Calculated properties

When Al3 As1 P1 Sb1 [Cm] (applied [010]–[001] shear of +2.25%) is calculated with PET-OMat-S+D3(BJ) (machine-learned potential) (remark: without LO-TO splitting), the highest optical phonon frequency at Γ is 423 1/cm.

We ran DFT-PBEsol on La3 Mg1 N1 [P4/mmm] (remark: without LO-TO splitting) and found that its highest optical phonon frequency at Γ is 391 1/cm.

When Cu2 Mn1 Pt1 [I4/mmm] (uniaxial strain ∥ [110]: +4.5%) is calculated with DFT (r2SCAN) (remark: without LO-TO splitting), the highest optical phonon frequency at Γ is 236 1/cm.

When ordered Zr0.5Ti0.5Te2 [C2/m] (at 1 GPa) is calculated with rVV10 (remark: without LO-TO splitting), the highest optical phonon frequency at Γ is 235 1/cm.

We ran MACE-MPA-0 (machine-learned potential) on C1 Ga1 Sc2 Zr1 [P4/mmm] (remark: without LO-TO splitting) and found that its highest optical phonon frequency at Γ is 431 1/cm.

When Se1 Te2 [P6_3mc] (uniaxial strain ∥ [1-100]: +3%) is calculated with PET-OMat-S+D3(BJ) (machine-learned potential) (remark: without LO-TO splitting), the highest optical phonon frequency at Γ is 204 1/cm.

When B1 Ga1 P2 [P3m1] ((0001) in-plane biaxial strain of +1.5%) is calculated with DFT (r2SCAN) (remark: without LO-TO splitting), the highest optical phonon frequency at Γ is 736 1/cm.

We ran DFT (r2SCAN) on Ba4 O12 Pb1 Zr3 [Im-3m] (+1.6% uniaxial deformation along [111], cell otherwise fixed) (remark: without LO-TO splitting) and found that its highest optical phonon frequency at Γ is 742 1/cm.